Q: What does r2SCAN ΔSCF on r2SCAN+rVV10 geometries give for a surface Si atom (bonded to 3 Si, and to O of the adsorbate; level with the adsorbate-free surface's top heavy atom) beside reacted hexafluoroacetylacetone (enol) (turned into C5H3F6O2 (with H from the slab, on Si)) on H/Si(111) (1 ML, one H on each top Si) (coverage 0.87 per nm²) (remark: its lab check passed, but had no case like this; other products may be lower)?
A: The binding energy Eb of the silicon 2p3/2 level with respect to the vacuum level of the surface without adsorbates (calibrated to one measured line) is 104.94 eV, the silicon 2p3/2 core-electron binding energy shift (ΔCEBE) from the same level in the substrate is 0.95 eV, the Si 2p3/2 core-level shift excluding final-state screening, relative to the same line of the substrate is 0.64 eV and the final-state (screening) contribution to the Si 2p3/2 binding energy shift from the substrate line is 0.31 eV.